Computed values

DD-PBE0 on HSE06 geometries run on wurtzite gallium mononitride (space group P6_3mc, no. 186), Tc substituting for Ga, charge +2, spin 1, about C3v symmetry, nucleus: Ga with 4 N at 1.93 to 2.03 Å, 3.26 Å from the atom with the most spin, mean of 3 alike (remark: the isotropic part lacks core polarization) finished: Fermi contact term for ⁶⁹Ga = 20.7 MHz, b(⁶⁹Ga) (axial hf term, A∥ = a + 2b) = 3.10 MHz
r2SCAN on HSE06 geometries run on beta-Ga2O3 (space group C2/m), Ag on Ga's site, charge 0, spin 1, on the Ga site with 6 O at a mean 2.00 Å, about Cs symmetry, nucleus: Ga with 6 O at 1.93 to 2.09 Å, 3.13 Å from the atom with the most spin, mean of 2 alike (remark: the isotropic part lacks core polarization; in a test radical the isotropic part was over 25% off the all-electron value) finished: Fermi contact term for ⁶⁹Ga = -16.7 MHz, b(⁶⁹Ga) (axial hf term, A∥ = a + 2b) = 0.14 MHz
hybrid DFT (HSE06) run on zinc-blende gallium monoarsenide, Os at the Ga position (Os(Ga)), charge 0, spin 1/2, about C3v symmetry, nucleus: Ga with 4 As at 2.45 Å, 7.96 Å from the atom with the most spin, mean of 3 alike (remark: sensitive to the k-mesh; rough, as it's sensitive to the k-mesh; the isotropic part lacks core polarization) finished: Fermi contact term for ⁶⁹Ga = 28.6 MHz, b(⁶⁹Ga) (axial hf term, A∥ = a + 2b) = 0.91 MHz